Simulation summary

When Mn$_5$Ru$_3$ intermetallic [No. 65] is calculated with DFT-r2SCAN, the mean interband ε2 from 800 to 2500 nm is 50.
We ran DFT-r2SCAN on the zirconium niobium germanide ZrNbGe [No. 62] and found that its mean interband ε2 from 800 to 2500 nm is 39.
We ran DFT-r2SCAN on W$_2$Ru$_5$Ir intermetallic [No. 38] and found that its mean interband ε2 from 800 to 2500 nm is 52.
When Au5ZnGa [Cmcm] is calculated with DFT-r2SCAN, the mean interband ε2 from 800 to 2500 nm is 41.
We ran DFT-r2SCAN on W2RhPt [Pmm2] and found that its mean interband ε2 from 800 to 2500 nm is 35.
We ran DFT-r2SCAN on La$_3$YRu$_2$ intermetallic [No. 12] and found that its mean interband ε2 from 800 to 2500 nm is 21.
When Ti$_4$MoAu$_3$ intermetallic [No. 123] is calculated with DFT-r2SCAN, the mean interband ε2 from 800 to 2500 nm is 35.
When TiCo$_2$Zn intermetallic [No. 123] is calculated with DFT-r2SCAN, the mean interband ε2 from 800 to 2500 nm is 15.
We ran DFT-r2SCAN on La$_2$Pd$_5$Cu$_2$ intermetallic [No. 123] and found that its mean interband ε2 from 800 to 2500 nm is 28.
When the thorium gold silicide ThAu$_2$Si$_2$ [No. 139] is calculated with DFT-r2SCAN, the mean interband ε2 from 800 to 2500 nm is 26.
When the copper platinum telluride CuPt$_2$Te$_4$ [No. 65] is calculated with r²SCAN+rVV10, the mean interband ε2 from 800 to 2500 nm is 24.
We ran DFT-r2SCAN on the samarium cobalt carbide SmCoC$_2$ [No. 38] and found that its mean interband ε2 from 800 to 2500 nm is 17.
When VIr$_2$Al$_8$ intermetallic [No. 71] is calculated with DFT-r2SCAN, the mean interband ε2 from 800 to 2500 nm is 17.
We ran DFT-r2SCAN on CaRh2Sb2 [C2/m] and found that its mean interband ε2 from 800 to 2500 nm is 18.
When Fe5Ir3 [Cmmm] is calculated with DFT-r2SCAN, the mean interband ε2 from 800 to 2500 nm is 44.
We ran r²SCAN+rVV10 on the calcium lanthanum telluride CaLa$_4$Te$_5$ [No. 139] and found that its mean interband ε2 from 800 to 2500 nm is 6.9.
When ScIr$_6$Al$_5$ intermetallic [No. 71] is calculated with DFT-r2SCAN, the mean interband ε2 from 800 to 2500 nm is 30.
We ran DFT-r2SCAN on Ti$_2$IrPt intermetallic [No. 123] and found that its mean interband ε2 from 800 to 2500 nm is 36.
When Pt$_9$Cu$_2$In intermetallic [No. 123] is calculated with DFT-r2SCAN, the mean interband ε2 from 800 to 2500 nm is 58.
We ran DFT-r2SCAN on Ta4C3 [R3m] and found that its mean interband ε2 from 800 to 2500 nm is 46.
We ran DFT-r2SCAN on Hf4CuAu [P4/mmm] and found that its mean interband ε2 from 800 to 2500 nm is 38.
We ran r²SCAN+rVV10 on the barium silver selenide BaAg$_5$Se$_4$ [No. 71] and found that its mean interband ε2 from 800 to 2500 nm is 5.0.
We ran r²SCAN+rVV10 on Sr3Rh2Bi4 [C2/m] and found that its mean interband ε2 from 800 to 2500 nm is 28.
We ran DFT-r2SCAN on the barium manganese carbide BaMn$_2$C$_2$ [No. 139] and found that its mean interband ε2 from 800 to 2500 nm is 10.
When Sr2Au6InAl [C2/m] is calculated with DFT-r2SCAN, the mean interband ε2 from 800 to 2500 nm is 37.
We ran DFT-r2SCAN on Zr$_2$ZnGa$_3$ intermetallic [No. 166] and found that its mean interband ε2 from 800 to 2500 nm is 31.
We ran DFT-r2SCAN on Ti$_4$TaIn$_3$ intermetallic [No. 139] and found that its mean interband ε2 from 800 to 2500 nm is 39.
When Pd2Pt5Zn2 [C2/m] is calculated with DFT-r2SCAN, the mean interband ε2 from 800 to 2500 nm is 64.
We ran DFT-r2SCAN on YAu2In [P63/mmc] and found that its mean interband ε2 from 800 to 2500 nm is 35.
When Pt$_8$CuGa$_2$ intermetallic [No. 12] is calculated with DFT-r2SCAN, the mean interband ε2 from 800 to 2500 nm is 58.
When LaPd$_4$Cu$_2$ intermetallic [No. 139] is calculated with DFT-r2SCAN, the mean interband ε2 from 800 to 2500 nm is 36.
We ran r²SCAN+rVV10 on ZrBi2 [I4/mcm] and found that its mean interband ε2 from 800 to 2500 nm is 34.